formula, space group, method, remark, ΔE_mix vs. Pm WTi2SiC4 and Pm NbTi2SiC4 [meV atom⁻¹]
NbWTi4Si2C8, Pm, r2SCAN+SOC, doubtful: it includes the strain energy of another functional's geometry, -5.463